Simulation summary

Ti8N5 [R-3m] (double counting: following, bands: r2scan, kelvin: 600, wavelength: 5000) was studied in r2SCAN+DMFT at 600 K with no U on the anions, where its paramagnet's gap in DMFT's optics equals 0.0 eV, its reflectance at 5000 nm by DMFT equals 87 %, its absorption coefficient at 5000 nm by DMFT equals 29.0 per μm, its weight of the conductivity under 0.5 eV by DMFT, as a share of the bands' equals 95 %, its solar absorptance of a flat surface by DMFT equals 41.6 % and its daylight transmittance of a metal's 10 nm film by DMFT equals 23 %.
Within r2SCAN+DMFT at 600 K with a fixed double counting, FeCo6 [R-3] (double counting: fixed, bands: r2scan, kelvin: 600, wavelength: 5000) is found to have a paramagnet's gap in DMFT's optics of 0.0 eV, a reflectance at 5000 nm by DMFT of 93 %, an absorption coefficient at 5000 nm by DMFT of 54.6 per μm, a weight of the conductivity under 0.5 eV by DMFT, as a share of the bands' of 73 %, a solar absorptance of a flat surface by DMFT of 23.2 % and a daylight transmittance of a metal's 10 nm film by DMFT of 20 %.
CuNi3O6 [P-1] (double counting: fixed, bands: r2scan, kelvin: 600, wavelength: 5000) was studied in r2SCAN+DMFT at 600 K with no U on the anions and a fixed double counting, where its paramagnet's gap in DMFT's optics equals 0.0 eV, its reflectance at 5000 nm by DMFT equals 70 %, its absorption coefficient at 5000 nm by DMFT equals 14.0 per μm, its weight of the conductivity under 0.5 eV by DMFT, as a share of the bands' equals 86 %, its solar absorptance of a metal's flat surface by DMFT equals 57 % and its daylight transmittance of a metal's 10 nm film by DMFT equals 36 %.
orthorhombic LaFeO3 (j: 1.3, double counting: following, bands: pbesol, kelvin: 600, wavelength: 633) was studied in PBEsol+DMFT at 600 K with J = 1.3 eV and no U on the anions, where its paramagnet's gap in DMFT's optics equals 2.8 eV, its reflectance at 633 nm by DMFT equals 14 %, its absorption coefficient at 633 nm by DMFT equals 0.0 per μm, its photon energy at which an insulator's absorption reaches 5 per μm by DMFT equals 4.4 eV and its solar absorptance of an insulator's 200 nm film by DMFT equals 1 %.
Within r2SCAN+DMFT at 600 K with a fixed double counting, Mn6Fe7 [C2/m] (double counting: fixed, bands: r2scan, kelvin: 600, wavelength: 5000) is found to have a paramagnet's gap in DMFT's optics of 0.0 eV, a reflectance at 5000 nm by DMFT of 86 %, an absorption coefficient at 5000 nm by DMFT of 33.8 per μm, a weight of the conductivity under 0.5 eV by DMFT, as a share of the bands' of 56 %, a solar absorptance of a flat surface by DMFT of 30.2 % and a daylight transmittance of a metal's 10 nm film by DMFT of 17 %.
RuVO4 [Cmmm] (double counting: following, bands: r2scan, kelvin: 600, wavelength: 633) was studied in r2SCAN+DMFT at 600 K with no U on the anions, where its paramagnet's gap in DMFT's optics equals 0.0 eV, its reflectance at 633 nm by DMFT equals 36 %, its absorption coefficient at 633 nm by DMFT equals 37.5 per μm, its weight of the conductivity under 0.5 eV by DMFT, as a share of the bands' equals 59 %, its solar absorptance of a metal's flat surface by DMFT equals 62 % and its daylight transmittance of a 10 nm film by DMFT equals 58.7 %.
Within r2SCAN+DMFT at 600 K with a fixed double counting, MgFeCo [Imma] (double counting: fixed, bands: r2scan, kelvin: 600, wavelength: 5000) is found to have a paramagnet's gap in DMFT's optics of 0.0 eV, a reflectance at 5000 nm by DMFT of 86 %, an absorption coefficient at 5000 nm by DMFT of 32.5 per μm, a weight of the conductivity under 0.5 eV by DMFT, as a share of the bands' of 97 %, a solar absorptance of a flat surface by DMFT of 34.7 % and a daylight transmittance of a metal's 10 nm film by DMFT of 25 %.
Within r2SCAN+DMFT at 600 K with a fixed double counting, Tb2Co2Ge [Cmmm] (double counting: fixed, bands: r2scan, kelvin: 600, wavelength: 5000) (remark: 4f levels left out) is found to have a paramagnet's gap in DMFT's optics of 0.0 eV, a reflectance at 5000 nm by DMFT of 86 %, an absorption coefficient at 5000 nm by DMFT of 31.1 per μm, a weight of the conductivity under 0.5 eV by DMFT, as a share of the bands' of 105 %, a solar absorptance of a flat surface by DMFT of 40.4 % and a daylight transmittance of a metal's 10 nm film by DMFT of 25 %.
Within r2SCAN+DMFT at 600 K with a fixed double counting, YCo9Si2 [I41/amd] (double counting: fixed, kelvin: 600, wavelength: 450) is found to have a paramagnet's gap in DMFT's optics of 0.0 eV, a reflectance at 450 nm by DMFT of 57 %, an absorption coefficient at 450 nm by DMFT of 87.0 per μm, a weight of the conductivity under 0.5 eV by DMFT, as a share of the bands' of 93 %, a solar absorptance of a metal's flat surface by DMFT of 34 % and a daylight transmittance of a metal's 10 nm film by DMFT of 22 %.
Within r2SCAN+DMFT at 600 K with no U on the anions and a fixed double counting, Ti2VO4 [C2/c] (double counting: fixed, bands: r2scan, kelvin: 600, wavelength: 633) (remark: as a metal, which may be false) is found to have a paramagnet's gap in DMFT's optics of 0.0 eV, a reflectance at 633 nm by DMFT of 22 %, an absorption coefficient at 633 nm by DMFT of 24.2 per μm, a weight of the conductivity under 0.5 eV by DMFT, as a share of the bands' of 42 %, a solar absorptance of a metal's flat surface by DMFT of 70 % and a daylight transmittance of a metal's 10 nm film by DMFT of 72 %.
Fe3Al2Ge [P-3m1] (j: 1.2, double counting: fixed, bands: r2scan, kelvin: 600, wavelength: 5000) was studied in r2SCAN+DMFT at 600 K with J = 1.2 eV and a fixed double counting, where its paramagnet's gap in DMFT's optics equals 0.0 eV, its reflectance at 5000 nm by DMFT equals 92 %, its absorption coefficient at 5000 nm by DMFT equals 36.7 per μm, its weight of the conductivity under 0.5 eV by DMFT, as a share of the bands' equals 68 %, its solar absorptance of a metal's flat surface by DMFT equals 48.9 % and its daylight transmittance of a metal's 10 nm film by DMFT equals 38 %.
Within r2SCAN+DMFT at 600 K with no U on the anions, Sc2AlTi2N3 [P63/mmc] (double counting: following, bands: r2scan, kelvin: 600, wavelength: 633) is found to have a paramagnet's gap in DMFT's optics of 0.0 eV, a reflectance at 633 nm by DMFT of 48 %, an absorption coefficient at 633 nm by DMFT of 51.0 per μm, a weight of the conductivity under 0.5 eV by DMFT, as a share of the bands' of 98 %, a solar absorptance of a metal's flat surface by DMFT of 51 % and a daylight transmittance of a 10 nm film by DMFT of 30.4 %.
Fe6Ga2B [Fm-3m] (double counting: fixed, bands: r2scan, kelvin: 600, wavelength: 5000) was studied in r2SCAN+DMFT at 600 K with a fixed double counting, where its paramagnet's gap in DMFT's optics equals 0.0 eV, its reflectance at 5000 nm by DMFT equals 85 %, its absorption coefficient at 5000 nm by DMFT equals 29.9 per μm, its weight of the conductivity under 0.5 eV by DMFT, as a share of the bands' equals 79 %, its solar absorptance of a flat surface by DMFT equals 42.4 % and its daylight transmittance of a metal's 10 nm film by DMFT equals 25 %.
Within r2SCAN+DMFT at 600 K with no U on the anions, TiTaN [P4/nmm] (double counting: following, bands: r2scan, kelvin: 600, wavelength: 5000) is found to have a paramagnet's gap in DMFT's optics of 0.0 eV, a reflectance at 5000 nm by DMFT of 89 %, an absorption coefficient at 5000 nm by DMFT of 35.8 per μm, a weight of the conductivity under 0.5 eV by DMFT, as a share of the bands' of 95 %, a solar absorptance of a flat surface by DMFT of 39.5 % and a daylight transmittance of a metal's 10 nm film by DMFT of 28 %.
Fe4AlGe [F-43m] (double counting: fixed, bands: r2scan, kelvin: 600, wavelength: 5000) was studied in r2SCAN+DMFT at 600 K with a fixed double counting, where its paramagnet's gap in DMFT's optics equals 0.0 eV, its reflectance at 5000 nm by DMFT equals 84 %, its absorption coefficient at 5000 nm by DMFT equals 29.6 per μm, its weight of the conductivity under 0.5 eV by DMFT, as a share of the bands' equals 81 %, its solar absorptance of a flat surface by DMFT equals 35.9 % and its daylight transmittance of a metal's 10 nm film by DMFT equals 18 %.
CuVO(SeO3)2 [P21/c] (double counting: fixed, bands: r2scan, kelvin: 600, wavelength: 633) was studied in r2SCAN+DMFT at 600 K with no U on the anions and a fixed double counting (remark: as a metal, which may be false), where its paramagnet's gap in DMFT's optics equals 0.0 eV, its reflectance at 633 nm by DMFT equals 15 %, its absorption coefficient at 633 nm by DMFT equals 4.8 per μm, its weight of the conductivity under 0.5 eV by DMFT, as a share of the bands' equals 63 %, its solar absorptance of a metal's flat surface by DMFT equals 86 % and its daylight transmittance of a metal's 10 nm film by DMFT equals 85 %.
Ti4N5 [I4/m] (double counting: following, bands: pbesol, kelvin: 600, wavelength: 5000) was studied in PBEsol+DMFT at 600 K with no U on the anions, where its paramagnet's gap in DMFT's optics equals 0.0 eV, its reflectance at 5000 nm by DMFT equals 91 %, its absorption coefficient at 5000 nm by DMFT equals 31.0 per μm, its weight of the conductivity under 0.5 eV by DMFT, as a share of the bands' equals 92 %, its solar absorptance of a metal's flat surface by DMFT equals 61.5 % and its daylight transmittance of a metal's 10 nm film by DMFT equals 38 %.
Within r2SCAN+DMFT at 600 K with no U on the anions, NiAlO3 [P-1] (double counting: following, bands: r2scan, kelvin: 600, wavelength: 633) (remark: as a metal, which may be false) is found to have a paramagnet's gap in DMFT's optics of 0.0 eV, a reflectance at 633 nm by DMFT of 28 % and a daylight transmittance of a 10 nm film by DMFT of 53.9 %.
Within r2SCAN+DMFT at 600 K with no U on the anions, Sc4TiN5 [I4/m] (double counting: following, bands: r2scan, kelvin: 600, wavelength: 633) is found to have a paramagnet's gap in DMFT's optics of 0.0 eV, a reflectance at 633 nm by DMFT of 14 %, an absorption coefficient at 633 nm by DMFT of 6.4 per μm, a weight of the conductivity under 0.5 eV by DMFT, as a share of the bands' of 103 %, a solar absorptance of a metal's flat surface by DMFT of 60 % and a daylight transmittance of a 10 nm film by DMFT of 74.1 %.
Within r2SCAN+DMFT at 600 K with a fixed double counting, DyMnFe [Imma] (double counting: fixed, bands: r2scan, kelvin: 600, wavelength: 5000) (remark: 4f levels left out) is found to have a paramagnet's gap in DMFT's optics of 0.0 eV, a reflectance at 5000 nm by DMFT of 83 %, an absorption coefficient at 5000 nm by DMFT of 26.8 per μm, a weight of the conductivity under 0.5 eV by DMFT, as a share of the bands' of 91 %, a solar absorptance of a flat surface by DMFT of 36.7 % and a daylight transmittance of a metal's 10 nm film by DMFT of 22 %.
C14 NbMn2 (u: 5.7, j: 0.76, double counting: fixed, bands: r2scan, kelvin: 600, wavelength: 5000) was studied in r2SCAN+DMFT at 600 K with U = 5.7 eV, J = 0.76 eV and a fixed double counting, where its paramagnet's gap in DMFT's optics equals 0.0 eV, its reflectance at 5000 nm by DMFT equals 85 %, its absorption coefficient at 5000 nm by DMFT equals 30.1 per μm, its weight of the conductivity under 0.5 eV by DMFT, as a share of the bands' equals 93 %, its solar absorptance of a metal's flat surface by DMFT equals 32.8 % and its daylight transmittance of a metal's 10 nm film by DMFT equals 12 %.
inverse spinel NiFe2O4 [Imma] (u: 5.0, double counting: following, bands: pbesol, kelvin: 600, wavelength: 633) was studied in PBEsol+DMFT at 600 K with U = 5 eV and no U on the anions, where its paramagnet's gap in DMFT's optics equals 1.6 eV, its reflectance at 633 nm by DMFT equals 17 %, its absorption coefficient at 633 nm by DMFT equals 2.3 per μm, its photon energy at which an insulator's absorption reaches 5 per μm by DMFT equals 2.2 eV and its solar absorptance of an insulator's 200 nm film by DMFT equals 35 %.